| formula | symmetry | case | theory | remark | result | experimental value |
|---|---|---|---|---|---|---|
| ScAlN2 | R3m | - | DFT (PBEsol) | - | lowest zone-center optical phonon frequency (negative if imaginary) 161.8 cm-1; mean electronic dielectric constant ε_∞ 6.007; zero-frequency electronic refractive index (directional average) 2.451; optical birefringence (extraordinary minus ordinary) -0.055 | - |
| O | P3221 | - | r²SCAN+D3(BJ) | - | crystal density 2.294 g/cm3; average nearest-neighbor distance ⟨d_NN⟩ 1.431 Å; unit-cell parameter c 3.064 Å; O-site bond length averaged over the 2 nearest neighbours 1.431 Å | O2 (solid): density 1.33 g/cm³ (55 K, from structural data) |
| orthorhombic perovskite PbBaO₃ | - | +1% uniaxial strain along [100] | DFT-LDA | - | theoretical minimum direct energy gap 0.263 eV | - |
| orthorhombic VLi₃Cs₂O₄ | #72 | - | r2SCAN meta-GGA | - | magnetization M 0.20 μB/atom | - |
| ZrPCl | P-4m2 | - | DFT (PBEsol) | without LO-TO splitting | highest Γ-point phonon frequency 324 cm-1 | - |
| rock-salt InN | #225 | - | DFT (PBE) | - | Poisson's ratio (Voigt–Reuss–Hill average) 0.243; longitudinal sound speed in the polycrystalline material 5.816 km s⁻¹; transverse sound velocity v_t of the polycrystalline aggregate 3.389 km s⁻¹; elastic-constant Debye temperature T_D 472.5 K | InN (P63mc): Debye temperature 660 K (298 K) |
| orthorhombic NbHfGe₄ | #22 | -1.5% biaxial strain in the (001) plane | PBE+rVV10L | - | electronic DOS in a window of about ±0.2 eV centered on the Fermi energy 0.307 states/eV per atom | - |
| BN | P63/mmc | +0.5% biaxial strain in the (0001) plane | GLLB-SC | - | CBM effective mass 0.72 m_0 | - |
| tetragonal NbRb₃O₈ | #121 | - | MACE-MPA-0 (machine-learned potential) | - | atomic volume 17.7 Å3/atom | - |
| trigonal Mo₃WN₄ | #164 | - | PET-OMAD-S (machine-learned potential) | - | atomic volume 9.9 Å3/atom | - |
| Sn₃GeSSe₇ | - | 2D slab | PBE+D3(BJ) | doubtful | E_vac − E_CBM 5.54 eV | - |
| Cr4S3OBr4 | - | sheet | HSE03 | doubtful: the step to a band edge, which was taken from another method's bands, may not hold here | theoretical E_gap 1.78 eV | - |
| NbSiC2 | P3m1 | at 8 GPa | DFT (PBEsol) | - | atomic volume 11.7 Å3/atom | - |
| Ni2InSb | Pmma | - | DFT (PBEsol) | doubtful: it includes the strain energy of another functional's geometry | enthalpy of formation -0.20 eV atom⁻¹ | - |
| rhombohedral MgSi₂ | #166 | +1.6% uniaxial strain along [0001] | DFT (PBEsol) | - | atomic volume 19.2 Å3/atom | - |
| monoclinic NbTaLu₂O₈ | #3 | +2.4% biaxial strain in the (010) plane | DFT (PBE) | - | theoretical minimum direct energy gap 3.582 eV | - |